Computed values

| formula | space group | case | functional | remark | result |
|---|---|---|---|---|---|
| silicon | Fd3̄m | W substituting for Si at an undissociated screw dislocation, Burgers vector 1/2⟨110⟩, line along ⟨110⟩, core structure: glide set, reconstructed with a double period, one defect per 15.4 Å of line | HSE06 on r²SCAN geometries | the same calculation in r2SCAN missed its lab check | Eb to the dislocation (q = 0, Eb > 0 attractive) 1.06 eV; Eb to the dislocation (q = -1, Eb > 0 attractive) 1.26 eV |
| GaAs | F-43m | interstitial Be at the As core of the 30° Shockley partial, Burgers vector 1/6⟨112⟩, line along ⟨110⟩, glide plane (111), core structure: glide set, with its core atoms paired along the line, one defect per 16.0 Å of line | r2SCAN | this method missed its lab check in Si | Eb to the dislocation (Eb > 0 attractive), EF − E_VBM = 0.1 eV 1.21 eV; Eb to the dislocation (Eb > 0 attractive), EF − E_VBM = 0.65 eV 2.12 eV |